[DFT-r2SCAN] Na₄Pt₄CdSn in C2, monoclinic: magnetization M = 0.0 Bohr magnetons per atom
[DFT-PBE] Li2PtO3 in C2/m: magnetization M = 0.0 Bohr magnetons per atom
[DFT-PBE] Cs₅KAu₄ in I4/m, tetragonal: magnetization M = 0.0 Bohr magnetons per atom
[DFT-r2SCAN] KTaWO₆ in Ima2, orthorhombic: magnetization M = 0.0 Bohr magnetons per atom
[r²SCAN+U] chromium oxybromide in Pmmn, orthorhombic (remark: the magnetic order is undecided): magnetization M = 1.0 Bohr magnetons per atom
[DFT-r2SCAN] CaNi in Pm3̄m, cubic: magnetization M = 0.1 Bohr magnetons per atom
[DFT-PBE] TaSbO₄ in C2/c, monoclinic: magnetization M = 0.0 Bohr magnetons per atom
[DFT-r2SCAN] CaPdPb in P6̄2m, hexagonal: magnetization M = 0.0 Bohr magnetons per atom
[r²SCAN+rVV10] vanadium monosulfide in P6₃/mmc, hexagonal: magnetization M = 0.0 Bohr magnetons per atom
[DFT-r2SCAN] Ni₂Sc₃B₂N₃ in I4/mmm, tetragonal: magnetization M = 0.0 Bohr magnetons per atom
[DFT-r2SCAN] Mg₃TiCo₄Ge₄ in Pm, monoclinic: magnetization M = 0.0 Bohr magnetons per atom
[r²SCAN+U] iron(II) oxide in P4̄m2, tetragonal: magnetization M = 0.0 Bohr magnetons per atom